When Zr-site Sc next to O-site Cl in m-zirconia (charge 0, on the O site with 3 Zr at 2.05 to 2.16 Å, atom: Sc with 6 O at 2.03 to 2.56 Å and 1 Cl at 2.39 Å, part of the defect) is calculated with r2SCAN meta-GGA, the ground-state Bader charge of Sc is 2.06 e.